DFT results

Within HSE06 on r2SCAN geometries, the I2 stacking fault on (0001) in GaN in P63mc (under 2% tensile biaxial strain in the plane) (remark: not checked against measurements) is found to have a fault energy of 85.3 mJ/m².

The etch step (*O)2Si(CH3)2 + HCl(g) → (*O)2SiCl(CH3) + CH4(g) (HCl replacing CH3) on amorphous SiO2 with 4.1 Si-CH3 per nm² (at the Si that starts bonded to O at 1.64, O at 1.65, C at 1.84 and C at 1.85 Å, whose 1.84 Å bond breaks, 1.45 nm² cell) was studied in r2SCAN+rVV10 (remark: one patch of a glass that a learned potential made; one site of one small amorphous model; charges from the smooth valence density), where its Bader charge of the reacting Si atom at the transition state equals 2.97 e, its Bader charge of the reacting C atom at the transition state equals -0.41 e, its Bader charge of the reacting Cl atom at the transition state equals -0.72 e and its Bader charge of the reacting H atom at the transition state equals 0.11 e.

The V_O-V_Zn complex in wurtzite zinc(II) oxide (charge +2, spin 1, about Cs symmetry, nucleus: Zn with 4 O at 1.90 to 2.00 Å, 4.69 Å from the atom with the most spin) was studied in HSE06 hybrid DFT, where its quadrupole coupling eQVzz/h of ⁶⁷Zn equals -14.9 MHz, its field-gradient asymmetry η equals 0.05, its net spin on the atom (in its Voronoi cell) equals 0.001 electrons, its net s spin on the atom (in its PAW sphere) equals -0.001 electrons and its net d spin on the atom (in its PAW sphere) equals 0.002 electrons.

a 4-layer stack of InSe in AbbA BccB CaaC AbbA stacking (notation starts at the bottom, capitals mark anions, subject to a perpendicular field D/ε0, positive when directed upward, structure kept fixed) was studied in HSE06 on r2SCAN+rVV10 geometries (remark: not checked against measurements), where its calculated band gap at 0 V/nm equals 1.505 eV and its calculated band gap at 2 V/nm equals 1.238 eV.

dicopper antimonide in P4/nmm, tetragonal was studied in RPBE (remark: not checked against measurements), where its Fermi surface area summed over both spins equals 26.4 Å⁻², its mean Fermi velocity equals 9.16 ×10⁵ m/s and its density of states at the Fermi level equals 0.325 states/(eV atom).

gaseous InCl(OH) (name: chloro(hydroxo)indium) was studied in binary-encounter-Bethe (BEB) theory on Hartree-Fock orbitals with an ωB97M-V threshold (remark: not checked against measurements), where its total electron-impact ionization cross section at 10 eV equals 0.110 Å², its total electron-impact ionization cross section at 12 eV equals 0.311 Å², its total electron-impact ionization cross section at 15 eV equals 1.36 Å², its total electron-impact ionization cross section at 20 eV equals 3.31 Å², its total electron-impact ionization cross section at 30 eV equals 5.79 Å² and its total electron-impact ionization cross section at 50 eV equals 8.09 Å².

Within PBE0-D3(BJ)//ωB97X-D3(BJ), the C2H3F⁺ + H + 2e⁻ channel in electron ionization of gaseous CH3CHF (parent molecule: 1-fluoroethyl radical) (remark: not checked against measurements) is found to have a thermochemical threshold energy at 0 K of 11.70 eV.

Within PBEsol on r2SCAN geometries, a primary knock-on magnesium atom in magnesia in Fm-3m, cubic (PKA bonded to 6 O, 184-atom supercell, T = 0 K, recoil about 3° off [211] and 37° from the direction to a bonded neighbor, impact parameter 1.1 Å with the O atom 3.5 Å ahead, single trajectory at a PKA energy of 56.3 eV) (remark: not checked against measurements) is found to have a potential energy over the perfect crystal's (at the trajectory's highest frame) of 38.84 eV.

The reaction Hf(NMe2)4 → HfC8H24N4(H)* (in which the surface's O-H bond parts, with what it took from the surface in brackets; Hf(NMe2)4 = tetrakis(dimethylamido)hafnium) at a full inhibitor layer of trichloro(propyl)silane (bound by Si(nPr)Cl3 + H* → SiC3H7Cl2* + HCl; 2.5 per nm²), less one molecule per cell, on amorphous HfO2 surface bearing 6.7 OH groups per nm² (slab cell with a surface area of 1.19 nm²) was studied in HSE06-D3(BJ)//r2SCAN+rVV10 (remark: not checked against measurements; one patch of a glass that a learned potential made), where its transition-state energy (relative to the separated reactants) equals -0.89 eV, its activation barrier (from the adsorbed state) equals 0.25 eV and its shift of the transition-state energy by the inhibitor (inhibited less uninhibited surface, each at its best site) equals 1.58 eV.

butanal adsorbed on hydroxylated α-Al2O3(0001), with 15.3 bridging OH per nm² (non-dissociative adsorption, θ = 0.73 nm⁻²) was studied in r2SCAN+rVV10, where its net Bader charge on the adsorbate equals -0.01 e and its vacuum level shift on adsorption equals -0.05 eV.

Within r2SCAN+rVV10, CoCp(CO)2 adsorbed on hydroxylated monoclinic ZrO2(-111), with 4.5 bridging OH per nm² (non-dissociative adsorption, θ = 0.75 nm⁻²) (remark: not checked against measurements) is found to have an adsorption energy (negative if bound) of -0.95 eV.

the gas-phase reaction Co(allyl) → Co + allyl was studied in r2SCAN-D4//ωB97X-D3(BJ) (remark: not checked against measurements), where its bond dissociation energy at 0 K equals 1.82 eV.

One Ar atom in non-crystalline AlN (most stable site in a single supercell, center 2.49 Å from the nearest unperturbed host atom, shortest guest–host distance d(Ar–Al) = 2.58 Å) was studied in rev-vdW-DF2 on r2SCAN+rVV10 geometries (remark: not checked against measurements; a learned potential made the glass), where its solution energy (from the free gas, negative if bound) equals 1.70 eV.

Within rev-vdW-DF2//r2SCAN+rVV10, adsorbed Cl on the (2×1)-reconstructed Ge(100) surface with each dimer atom capped by one H (adsorbate loading of 0.78 per nm²) (remark: not checked against measurements; a self-trapped state could be lower; the gap nearly closes, so it's sensitive to the cell and method) is found to have an adsorption energy (negative if bound) of -2.01 eV and an adsorption energy (against half a free Cl2 molecule) of -0.60 eV.

the potassium–arsenic neutral-atom pair in isolation (ΔE = E_pair − ΣE_atom, lowest electronic state identified) was studied in scalar-relativistic ωB97M-V (remark: not checked against measurements), where its interaction energy (1.8 Å apart) equals 4.830 eV, its interaction energy (2 Å apart) equals 2.305 eV, its interaction energy (2.2 Å apart) equals 0.921 eV, its interaction energy (2.4 Å apart) equals -0.197 eV and its interaction energy (2.6 Å apart) equals -0.760 eV.

the titanium–iron neutral-atom pair in isolation (lowest state found, impact parameter b = 0, vs. Ecm) was studied in scalar-relativistic ωB97M-V (remark: not checked against measurements), where its distance of closest approach (at 1000 eV) equals 0.507 Å and its distance of closest approach (at 3000 eV) equals 0.341 Å.

Within r2SCAN+rVV10, tricarbonyl(trimethylenemethane)ruthenium adsorbed on a full inhibitor layer of butanethiol (bound by BuSH + OH* → C4H9S* + H2O; 5.6 per nm²), less one molecule per cell, on Cu2O(100) with 5.6 bridging OH per nm² (a model of copper's native oxide) (1.43 nm² cell) is found to have a shortest distance from the molecule's H to an inhibitor's H of 2.19 Å, a height of the precursor's Ru above the undisturbed layer's top heavy atom of 1.9 Å and a net Bader charge of the adsorbed molecule of -0.02 e.

near-interface Si dangling bond (back bonds: 2 Si, 1 O) in Al2O3 on Si(001) (0.6 Å into the Si from interface 2, the lower (001) face of Si against Al2O3, total charge 0, reaction: Si-H → bare Si + H in a nearby bond) was studied in HISS (remark: one path at one site in one model; the same calculation in HSE06 missed its lab check), where its forward barrier equals 2.97 eV, its reverse barrier equals 0.73 eV and its reaction energy (final less initial state) equals 2.24 eV.

Within harmonic transition-state theory on r2SCAN+rVV10//rev-vdW-DF2, the reaction Ru(C6H6)(chd)* → Ru(chd)* + C6H6* on Al-terminated RuAl(100) (chd: 1,3-cyclohexadiene) (remark: the same calculation in rev-vdW-DF2 missed its lab check on barriers; only an estimate, as no saddle converged) is found to have a log10 of the forward rate constant in s⁻¹ (200 °C) of -5.0, a log10 of the forward rate constant in s⁻¹ (300 °C) of -1.9, a log10 of the forward rate constant in s⁻¹ (400 °C) of 0.3, a log10 of the backward rate constant in s⁻¹ (300 °C, per site at unit coverages) of -21.0 and a log10 of the reaction probability per collision from the gas (300 °C) of -13.7.

An O atom (in C4H10AlO; bonded to C and Al; accepting 3 H bonds from N) of the adsorbed product of the step N-H* + AlMe2(OiPr) → N-AlMe(OiPr)* + CH4 on NH2- and NH-covered beta-phase Si3N4(0001) (6.0 and 6.0 per nm², respectively) (coverage = 0.67/nm2) was studied in r2SCAN ΔSCF on r2SCAN+rVV10 geometries (remark: not checked against measurements; the product may have lower forms), where its core-level O 1s binding-energy shift (relative to O bonded to C and Al in gaseous AlMe2(OiPr)) equals -2.04 eV, its initial-state part of the O 1s shift (relative to O bonded to C and Al in gaseous AlMe2(OiPr)) equals -0.85 eV and its final-state (screening) part of the O 1s shift (relative to O bonded to C and Al in gaseous AlMe2(OiPr)) equals -1.19 eV.

Within rev-vdW-DF2//r2SCAN+rVV10, the reaction C (adatom) + Si (top layer) → C (top layer) + Si (adatom) (an adatom's exchange into the top layer) on clean Si(001)-2×1 (2.36 nm² cell) (remark: not checked against measurements) is found to have a reaction energy of -0.53 eV.

the chlorine–yttrium neutral-atom pair in isolation (ΔE = E_pair − ΣE_atom, lowest electronic state identified) was studied in scalar-relativistic ωB97M-V (remark: not checked against measurements), where its interaction energy (0.5 Å apart) equals 1250.4 eV, its interaction energy (0.6 Å apart) equals 716.9 eV, its interaction energy (0.7 Å apart) equals 448.3 eV, its interaction energy (0.8 Å apart) equals 293.2 eV, its interaction energy (0.9 Å apart) equals 193.3 eV and its interaction energy (1 Å apart) equals 127.3 eV.

initially bare Al(111), after adsorbing 3.6 S per nm² (0.83 nm² cell) was studied in rev-vdW-DF2//r2SCAN+rVV10 (remark: r2SCAN+rVV10 missed its lab check on level shifts), where its work function equals 4.65 eV and its change in work function from the unmodified surface equals 0.41 eV.

A Zn_W center in wolfram in Im-3m, cubic was studied in DFT (PBEsol) (remark: this method missed its lab check), where its relaxation volume equals -1.7 Å³, its slope of the formation energy with tensile biaxial strain in the (110) plane equals 41 meV/% and its slope of the formation energy with tensile strain under uniaxial stress along [100] equals 16 meV/%.